DFT results

r²SCAN+rVV10 run on NbNiS2 (P21/c) finished: atomic volume = 17 Å³ per atom
r²SCAN+rVV10 run on Cu2CeCs3Br9 (P-3m1) finished: atomic volume = 32 Å³ per atom
r²SCAN run on Zn3Au5La2 (Ibam) finished: atomic volume = 21 Å³ per atom
r²SCAN+rVV10 run on Bi4EuSr (Amm2) finished: atomic volume = 32 Å³ per atom
r²SCAN+rVV10 run on Bi2In2Sr2P (C2/m) finished: atomic volume = 31 Å³ per atom
r²SCAN run on WTaCsO6 (Imma) finished: atomic volume = 16 Å³ per atom
r²SCAN run on Ru2GaAl (Fm-3m) finished: atomic volume = 13 Å³ per atom
r²SCAN run on YMgGe (Pnma) finished: atomic volume = 22 Å³ per atom
r²SCAN+rVV10 run on Bi3SnY4 (Pm-3m) finished: atomic volume = 31 Å³ per atom
r²SCAN run on orthorhombic Fe3B (Pnma) finished: atomic volume = 10 Å³ per atom
r²SCAN run on ThCr2Si2-type Co2PrSi2 finished: atomic volume = 16 Å³ per atom
r²SCAN run on Np2LiRbS4 (Cmcm) finished: atomic volume = 26 Å³ per atom
r²SCAN run on Ti3Fe8Sn (R3m) finished: atomic volume = 14 Å³ per atom
r²SCAN run on RhCo2Y6 (C2/m) finished: atomic volume = 24 Å³ per atom
r²SCAN+rVV10 run on ZnMgLa2Te5 (Cmc21) finished: atomic volume = 30 Å³ per atom
r²SCAN+rVV10 run on SnInSe2 (R-3m) finished: atomic volume = 26 Å³ per atom
r²SCAN run on SnPd2Si (Pmn21) finished: atomic volume = 17 Å³ per atom
r²SCAN run on Ga2InAg9 (P4/mmm) finished: atomic volume = 17 Å³ per atom
r²SCAN run on Ga2Pd8Si (C2/m) finished: atomic volume = 15 Å³ per atom
r²SCAN run on NiV3Nb2 (P63/mmc) finished: atomic volume = 14 Å³ per atom
r²SCAN+U run on MnCa6O8 (Fm-3m) finished: atomic volume = 14 Å³ per atom
r²SCAN+rVV10 run on Cs2Ce2US6 (C2/m) finished: atomic volume = 33 Å³ per atom
r²SCAN run on GaNi2La2 (C2/c) finished: atomic volume = 20 Å³ per atom
r²SCAN run on NaPrW2O8 (C2/m) finished: atomic volume = 14 Å³ per atom
r²SCAN run on Sr2InGaO5 (Cmc21) finished: atomic volume = 14 Å³ per atom
r²SCAN run on AlCuPdNi (I-4m2) finished: atomic volume = 12 Å³ per atom
r²SCAN run on IrCuBa2O6 (I4/m) finished: atomic volume = 13 Å³ per atom
r²SCAN+rVV10 run on C8H8AgF3N4O3S (P-1) finished: atomic volume = 10 Å³ per atom
r²SCAN+U run on VGa2MgO6 (P1) finished: atomic volume = 10 Å³ per atom
r²SCAN+rVV10 run on U2LiCs3Te6 (C2/m) finished: atomic volume = 39 Å³ per atom
r²SCAN run on Ti3Sc (P63/mmc) finished: atomic volume = 19 Å³ per atom
r²SCAN+rVV10 run on Bi2In2Sr (P63/mmc) finished: atomic volume = 36 Å³ per atom